{"compound": "Ir (iridium)", "space_group": "Fm-3m", "system": "(111) cleavage through a layer of substitutional Ag on Ir sites, 3.91 Ag per nm² or 1 per 4 primitive cells of the plane, neutral cell, cut between atomic planes 2.22 Å apart", "method": "RPBE on rescaled r²SCAN geometries", "remark": "not checked against measurements", "relaxed work of separation W_sep (both surfaces combined) [J m-2]": 3.40}
{"compound": "AuSn", "space_group": "P63/mmc", "system": "cleavage on the (0001) plane, NiAs-type structure, cut between atomic planes 1.40 Å apart, with Sn outermost on one side and Au on the other", "method": "RPBE on rescaled r²SCAN geometries", "remark": "not checked against measurements; the clean faces are a reconstruction, which may need heat to form", "relaxed cleavage energy (sum over both faces, 1×1 cell) [J m-2]": 0.868}